Calculated properties

Q: What does PET-OMat-S (machine-learned potential) give for the (100) face of ordered In0.4Al0.6N (C2) (7.3 Å film)?
A: The specific surface energy is 2.39 J/m².

Q: What does SOGGA give for the (10-10) surface of Pb4S2SeTe (R-3m) (6.2 Å film)?
A: The E_vac − E_CBM is 4.13 eV.

Q: What does PBEsol give for Ti incorporated on the Sc sublattice in SbScSr (P4/nmm) (1 in 8)?
A: The near-Fermi-level density of states (DOS, window half-width ≈ 0.4 eV) is 1.032 states/eV per atom.

Q: What does BEEF-vdW give for the (101) face of B2CoFe2 (P4/mbm) (3.8 Å film)?
A: The work function is 4.83 eV.

Task: estimate the HSE12 result for Cd incorporated on the Ga sublattice in Al3Ba5Ga2Sn (P-6m2) (25% Cd).
Answer: near-Fermi-level density of states (DOS, window half-width ≈ 0.4 eV) 0.266 states/eV per atom

Task: estimate the MACE-MPA-0 (machine-learned potential) result for the (100) face of Al5Fe2Ti (I4/mmm) (5.9 Å film).
Answer: specific surface energy 1.77 J/m²

Task: estimate the GAM result for the (010) face of Cu2SeSnTe3Zn (Cm) (12.7 Å film).
Answer: E_vac − E_CBM 4.10 eV

Task: estimate the SevenNet-l3i5 (machine-learned potential) result for a neutral In vacancy in NbPt6In (P4/mmm) (32-atom cell, from the pure elements).
Answer: formation enthalpy 2.08 eV

Q: What does r²SCAN+SOC give for Rh3Ta2 (Fdd2)?
A: The volume is 15.4 Å^3/atom.

Q: What does r²SCAN+SOC give for the (110) face of LiTl (Pm-3m) (12.1 Å film) (remark: doubtful)?
A: The near-Fermi-level density of states (DOS, window half-width ≈ 0.2 eV) is 0.307 states/eV per atom.

Task: estimate the r²SCAN result for a neutral Ga vacancy (4-fold site) in CaAg2Ga2 (P4/nmm) (30-atom cell, from the pure elements).
Answer: formation enthalpy 0.91 eV

Q: What does TM give for Ga incorporated on the Si sublattice in AgAlO4Si (I-4) (1 in 5)?
A: The total spin magnetic moment of the cell is 1 Bohr magnetons and the largest atomic spin magnetic moment is 0.115 Bohr magnetons.

Task: estimate the r²SCAN result for Mg incorporated on the Si sublattice in orthorhombic BeN2Si (Pna2_1) (1 in 16).
Answer: lattice parameter along the a axis 4.995 Å, b-axis length 5.767 Å, unit cell dimension c 4.687 Å, mean dopant–neighbour distance over the 4 closest atoms 1.988 Å and relative change in mean atomic volume 1.249 %

Q: What does r²SCAN give for As substituting for Sn in In2SnS (I-42d) (1 in 8)?
A: The energy of substitution is -0.21 eV.

Task: estimate the r²SCAN result for neutral Ag on the Te site (site 2 of 2) in Ag5BiTe6 (C2/m) (36-atom cell, from the pure elements).
Answer: formation enthalpy 0.57 eV

Q: What does LDA give for the (001) face of Al8Ir2V (Immm) (16.6 Å film)?
A: The near-Fermi-level density of states (DOS, window half-width ≈ 0.2 eV) is 0.389 states/eV per atom.

Q: What does HSE06 give for C substituting for Si in Ti2Si (I4/mcm) (1 in 8)?
A: The near-Fermi-level density of states (DOS, window half-width ≈ 0.4 eV) is 0.365 states/eV per atom.

Q: What does HISS give for the (11-20) surface of SrAgP (P63/mmc) (4.4 Å film)?
A: The ionisation energy is 3.79 eV.

Q: What does LDA give for the (110) face of Al2Cu4ScTi (I4_1/amd) (10.7 Å film)?
A: The work function is 4.04 eV.

Task: estimate the SevenNet-l3i5 (machine-learned potential) result for Ni3Au2CuSn6 (P-31m).
Answer: enthalpy of formation -0.20 eV/atom

Task: estimate the PET-OMat-S (machine-learned potential) result for InBP2 (P3m1) (remark: without LO-TO splitting).
Answer: ω_max(Γ) 703 1/cm

Q: What does r²SCAN+D3(BJ) give for an ultrathin sheet of AsS2Sb2 (C2/m) (1 layer)?
A: The E_vac − E_CBM is 3.43 eV.

Task: estimate the AK13 result for Mn incorporated on the Si sublattice in CN4Si2 (Aea2) (25% Mn).
Answer: total spin magnetic moment of the cell 3 Bohr magnetons and largest atomic spin magnetic moment 3.017 Bohr magnetons

Q: What does r²SCAN give for BaLaAs (Fmmm)?
A: The Debye temperature (elastic) is 183.4 K.

Q: What does PBEsol give for the (11-20) face of Mg2Pb3S4Se (R-3m) (4.0 Å film)?
A: The E_vac − E_CBM is 2.91 eV.

Q: What does PBEsol give for the (10-10) face of GeTaW (P-62m) (12.2 Å film)?
A: The specific surface energy is 2.66 J/m².

Task: estimate the r²SCAN+D3(BJ) result for neutral O at an interstitial site in 2H-Se2V (P6_3/mmc) (24-atom cell) (remark: doubtful: the moment doesn't fit the electron count, so bands are partly filled on this k-mesh).
Answer: total spin magnetic moment of the cell 9.77 Bohr magnetons and largest atomic spin magnetic moment 1.260 Bohr magnetons

Task: estimate the r²SCAN result for the (101) face of Br2Cl4K2S (I4/m) (11.3 Å film).
Answer: ionisation energy 6.52 eV

Task: estimate the rev-vdW-DF2 result for Mo incorporated on the Nb sublattice (next to 1 C and 4 N) in AlCNNb (P3m1) (1 in 12) (remark: doubtful: it includes the strain energy of another functional's geometry).
Answer: energy of substitution 1.24 eV

Q: What does PBEsol give for the (101) face of Ge3MoNb4 (I4/mcm) (4.5 Å film)?
A: The work function is 4.44 eV.

Q: What does PBEsol give for a neutral Al-on-Mg antisite in SrMgInAl2 (Imm2) (25-atom cell, from the pure elements)?
A: The formation enthalpy is 0.07 eV.

Task: estimate the optB88-vdW result for the (100) face of CHf5N4 (C2/m) (18.5 Å film) (remark: doubtful: it includes the strain energy of another functional's geometry).
Answer: specific surface energy 2.84 J/m²